First-principles data

CuFeSeTe in No. 25
functional: LDA
remark: doubtful
density of states within about 0.4 eV of the Fermi level: 0.406 states/eV per atom

In2GaAlO6 in Cm, -0.8% uniaxial strain along [010]
functional: HSE06@PBE
calculated band gap: 3.1 eV

GeSiP2O in Cc, #9
functional: GGA-PBEsol
remark: without LO-TO splitting
top optical phonon: 832 cm-1

AsGa$_{4}$InSb$_{4}$ in No. 160, biaxially strained by -0.5% in the (11$\bar{2}$0) plane
functional: GGA-PBE
density of states within about 0.2 eV of the Fermi level: 0.048 states/eV per atom
energy relative to the unstrained cell: 0.505 meV/atom
mean in-plane stress, positive in tension: -0.478 GPa

dinickel silicide in No. 62, [001] axis strained uniaxially by +0.5%
functional: PET-OMAD-S (machine-learned potential)
energy relative to the unstrained cell: 0.209 meV/atom
uniaxial stress, positive in tension: 1.261 GPa

AuVO2 in R-3m
functional: LDA
net moment: 0.2 μB/atom

Ba$_{3}$O$_{9}$Ti$_{2}$Zr in No. 25, biaxially strained by +2.4% in the (001) plane
functional: rigid-ion Morse (force field)
remark: doubtful
energy relative to the unstrained cell: 13.98 meV/atom
mean in-plane stress, positive in tension: 6.572 GPa

Ge$_{6}$Mn$_{3}$Nb$_{3}$Y in No. 183, biaxially strained by -1.6% in the (0001) plane
functional: GGA-PBEsol
lattice constant a: 5.295 Å
lattice constant c: 8.412 Å
density: 7.871 g/cm³
mean distance to the nearest neighbour: 2.551 Å
shortest distance from Nb to its first shell of neighbours: 2.648 Å
longest distance from Nb to its first shell of neighbours: 2.768 Å

MgO$_{7}$Si$_{2}$Sn in No. 5, +3.38% shear, axes [001] and [010]
functional: GGA-PBEsol
calculated band gap: 3.2 eV

InN in F-43m
functional: GFN1-xTB (tight binding)
transverse speed of sound in a polycrystal: 2.237 km/s
elastic Debye temperature: 287.9 K
measured: InN (wurtzite, P63mc): Debye temperature 660 K (calorimetric, calorimetry)

Ge$_{2}$Ni$_{2}$PdRuSi$_{2}$ in No. 6
functional: r²SCAN
density of states within about 0.4 eV of the Fermi level: 0.264 states/eV per atom

O$_{9}$Pb$_{3}$Ti$_{2}$Zr in No. 6, biaxially strained by +1.5% in the (001) plane
functional: GGA-PBEsol
energy relative to the unstrained cell: 3.240 meV/atom
mean in-plane stress, positive in tension: 2.917 GPa

rock-salt ZnO in Fm-3m
functional: LDA
shear modulus (Hill average): 75.23 GPa
Young's modulus (Hill average): 201.6 GPa
elastic constant C11: 285.0 GPa
elastic constant C12: 171.8 GPa
elastic constant C44: 91.04 GPa
measured: ZnO (P63mc): shear modulus 46 GPa (polycrystal, 298 K), Young's modulus 123.6 GPa (single crystal, 298 K)

tin dioxide, 2D sheet
functional: SevenNet-l3i5 (machine-learned potential)
mean in-plane Young's modulus of the sheet: 103.7 N/m

Co$_{3}$Ru$_{3}$TaTi in No. 99, biaxially strained by -2% in the (001) plane
functional: r²SCAN
volume: 13 Å³/atom

Y2HfZrO7 in Cm, on the lattice of Y2HfTiO7
functional: r²SCAN
remark: doubtful
hole mass (harmonic mean over directions): 3.375 m_e

ScInGa2O6 in P3m1, at 6 GPa
functional: GGA-PBEsol
calculated band gap: 2.2 eV

ordered W$_{0.5}$Mo$_{0.5}$O$_{2}$ in No. 187, biaxially strained by -1% in the (0001) plane
functional: PBE+D3(BJ)
remark: doubtful
energy relative to the unstrained cell: 5.249 meV/atom

ordered W$_{0.5}$Mo$_{0.5}$Ru$_{3}$ in No. 187, [0001] axis strained uniaxially by -2%
functional: GGA-PBE
lattice constant a: 5.530 Å
lattice constant c: 4.274 Å
density: 13.00 g/cm³
mean distance to the nearest neighbour: 2.666 Å
shortest distance from Mo to its first shell of neighbours: 2.664 Å
longest distance from Mo to its first shell of neighbours: 2.765 Å

CuAu-ordered In$_{0.5}$Ga$_{0.5}$Sb
functional: PET-MAD-S 1.6 (machine-learned potential)
volume: 32 Å³/atom

NiPd in No. 166
functional: r²SCAN
net moment: 0.6 μB/atom

C$_{6}$Si$_{5}$Zr in No. 146
functional: rev-vdW-DF2
mean electron mass: 0.48 m_e

Si$_{2}$TaTi in No. 187
functional: r²SCAN
density of states within about 0.2 eV of the Fermi level: 0.393 states/eV per atom
mean Fermi velocity: 7.080 10⁵ m/s

Ir2CoAl3 in C2/m, +2.4% uniaxial strain along [010], other dimensions held
functional: GGA-PBE
calculated band gap: 0.0 eV